Computed values

SCAN run on MgYSn2 (P4/mmm), +2.25% shear strain between [001] and [110] finished: average DOS within approximately ±0.2 eV of the Fermi level = 0.434 states/eV per atom, mean Fermi speed = 7.558 10⁵ m/s, energy difference ΔE with respect to the unstrained lattice = 1.253 meV per atom, σ_shear = 0.709 GPa
MS0 run on NbCoMo4 (Cmm2), +2.4% biaxial strain in the (001) plane finished: average DOS within approximately ±0.2 eV of the Fermi level = 0.719 states/eV per atom
DFT-LDA run on 1T-SiTe2, +1% uniaxial strain along [11-20] (remark: doubtful) finished: average DOS within approximately ±0.2 eV of the Fermi level = 0.473 states/eV per atom
DFT (PBEsol) run on Ga2Al3 (R-3m) finished: average DOS within approximately ±0.2 eV of the Fermi level = 0.420 states/eV per atom, unscreened plasma energy averaged over polarisation directions = 11.83 eV, intraband plasma frequency ωp (E ∥ ab) = 11.56 eV, unscreened plasma frequency along c = 12.36 eV, (ρλ)_avg over directions = 5.264 10⁻¹⁶ Ω m², ρλ perpendicular to the c-axis = 5.465 10⁻¹⁶ Ω m²
optB86b-vdW run on 1T-MnSe2, +2.25% biaxial strain in the (0001) plane finished: average DOS within approximately ±0.2 eV of the Fermi level = 0.613 states/eV per atom, mean Fermi speed = 2.763 10⁵ m/s, spin polarization near EF = -25.72 %, largest local magnetic moment (spin contribution) = 2.923 μ_B, energy difference ΔE with respect to the unstrained lattice = 3.765 meV per atom, ⟨σ∥⟩ (tension positive) = 1.351 GPa [measured: unstrained MnSe2 (cubic, Pa-3): ordered moment = 5 μB (for Mn, 4.2 K)]
MS2 run on LiCo2Ge (Fm-3m) finished: average DOS within approximately ±0.2 eV of the Fermi level = 0.348 states/eV per atom, mean Fermi speed = 5.936 10⁵ m/s
WC run on InBNAs (R3m), +3% shear strain between [1-100] and [0001] finished: average DOS within approximately ±0.2 eV of the Fermi level = 0.036 states/eV per atom, energy difference ΔE with respect to the unstrained lattice = 1.777 meV per atom, σ_shear = 1.251 GPa
PBEsol+SOC run on Y2LaCu (P4mm) finished: average DOS within approximately ±0.2 eV of the Fermi level = 1.497 states/eV per atom
hybrid DFT (HSE06) run on LaSc3 (P-6m2) finished: average DOS within approximately ±0.2 eV of the Fermi level = 1.164 states/eV per atom, mean Fermi speed = 2.498 10⁵ m/s, polycrystalline shear modulus in the Voigt-Reuss-Hill approximation = 22.49 GPa, E_VRH = 57.86 GPa, C11 = 75.09 GPa, C12 = 41.83 GPa
optB88-vdW run on ScCoC2 (Amm2), on the lattice of YCoC2 finished: average DOS within approximately ±0.2 eV of the Fermi level = 0.460 states/eV per atom, mean Fermi speed = 2.430 10⁵ m/s
DFT (r2SCAN) run on ScSnTe (P4/nmm), at 2 GPa finished: average DOS within approximately ±0.2 eV of the Fermi level = 0.449 states/eV per atom
TM run on IrAg2Cu3 (P2/m) finished: average DOS within approximately ±0.2 eV of the Fermi level = 0.583 states/eV per atom
DFT-LDA run on CsZn4BiAs2 (P4/mmm) finished: average DOS within approximately ±0.2 eV of the Fermi level = 0.161 states/eV per atom
hybrid DFT (HSE06) run on PtCu2In (P4/mmm) finished: average DOS within approximately ±0.2 eV of the Fermi level = 0.297 states/eV per atom, mean Fermi speed = 9.110 10⁵ m/s
r2SCAN+SOC run on WVTiC3 (P-6) finished: average DOS within approximately ±0.2 eV of the Fermi level = 0.436 states/eV per atom, largest local magnetic moment (spin contribution) = 0.953 μ_B, largest absolute orbital contribution to an atom's magnetic moment = 0.027 μ_B
DFT (r2SCAN) run on Mn3Ir (Pm-3m) finished: average DOS within approximately ±0.2 eV of the Fermi level = 0.843 states/eV per atom, mean Fermi speed = 4.004 10⁵ m/s, spin polarization near EF = 28.41 %, largest local magnetic moment (spin contribution) = 2.997 μ_B [measured: Mn3Ir (L12 (AuCu3 type), Pm-3m): ordered moment = 2.6 μB (for Mn)]
DFT (r2SCAN) run on Y2In2S (R-3m) finished: average DOS within approximately ±0.2 eV of the Fermi level = 0.580 states/eV per atom
DFT (PBEsol) run on WRuCoIr (Pmmm) finished: average DOS within approximately ±0.2 eV of the Fermi level = 0.514 states/eV per atom, mean Fermi speed = 4.785 10⁵ m/s, polycrystalline shear modulus in the Voigt-Reuss-Hill approximation = 205.8 GPa, E_VRH = 514.5 GPa, Poisson's ratio (Voigt–Reuss–Hill average) = 0.250, longitudinal acoustic velocity (polycrystalline average) = 6.053 km/s
TM run on InB3Sb2As2 (Amm2), -4.5% biaxial strain in the (001) plane (remark: doubtful: it relaxed to a cell whose proportions differ from the given one's by over 8%) finished: average DOS within approximately ±0.2 eV of the Fermi level = 0.202 states/eV per atom, energy difference ΔE with respect to the unstrained lattice = 38.54 meV per atom, ⟨σ∥⟩ (tension positive) = -7.580 GPa
DFT-LDA run on Rh (I4/mmm) finished: average DOS within approximately ±0.2 eV of the Fermi level = 1.442 states/eV per atom, mean Fermi speed = 5.405 10⁵ m/s
hybrid DFT (HSE06) run on Sc2TeSe (R3m) finished: average DOS within approximately ±0.2 eV of the Fermi level = 0.205 states/eV per atom, mean Fermi speed = 2.792 10⁵ m/s
r2SCAN+SOC run on Y2ScAg (P4mm), on the lattice of Y2ScZn finished: average DOS within approximately ±0.2 eV of the Fermi level = 1.468 states/eV per atom, mean Fermi speed = 2.295 10⁵ m/s
r2SCAN-L run on Cd2LaZn3 (P6/mmm) finished: average DOS within approximately ±0.2 eV of the Fermi level = 0.418 states/eV per atom
rev-vdW-DF2 run on LuZrGe4 (Pm) finished: average DOS within approximately ±0.2 eV of the Fermi level = 0.293 states/eV per atom